At the r2SCAN+rVV10 level, tricarbonyl(2,3-dimethylbutadiene)ruthenium adsorbed on a full inhibitor layer of acetic acid (bound by AcOH + OH* → C2H3O2* + H2O; 3.4 per nm²), less one molecule per cell, on amorphous SiO2 with 4.1 OH per nm² (1.45 nm² cell) (remark: not checked against measurements; one patch of a glass that a learned potential made; the slab has a lower form) shows a ΔE_ads for the molecularly adsorbed state (negative = stable) of -0.74 eV. According to LAK on r2SCAN geometries, an O atom (bonded to 3 Ga; 3.82 Å from the defect) at an O vacancy (charge 0; the missing O was bonded to 2 In and 1 Zn; nearest metals In at 1.8 Å, In at 1.8 Å, Zn at 2.9 Å, Zn at 3.4 Å and Ga at 3.6 Å) in amorphous InGaZnO4 (remark: such values missed their lab check; a learned potential made the glass) has a NQCC C_Q for ¹⁷O of 5.40 MHz.